Simulation summary

BaMo6S8(10-11) surface in R-3, Ba-terminated, with S beneath; r²SCAN; work function φ 2.16 eV
CsK2(10-11) surface in P6_3/mmc, Cs-terminated, with K beneath; r²SCAN; work function φ 2.09 eV